Computed values

At the DFT (r2SCAN) level, a (001)-oriented ZrBi surface (space group P4/nmm) (slab thickness = 6.3 Å) shows a density of states within about 0.2 eV of the Fermi energy of 0.713 states/eV per atom.

According to hybrid DFT (HSE06), ordered Mg0.2Zn0.8S0.8Se0.2 (space group Imm2) has a computed largest gap near E_F of 3.084 eV and a computed occupied-unoccupied gap of 3.084 eV.

At the r2SCAN+rVV10 level, O_i[0] in Y3PtAl3Ge2 (space group P-62m) (supercell of 27 atoms) shows a density of states within about 0.4 eV of the Fermi energy of 0.355 states/eV per atom.

According to r2SCAN+SOC, the (111) surface of YbIn3 (space group Pm-3m) (5.3 Å film) has a surface energy σ of 0.71 J/m².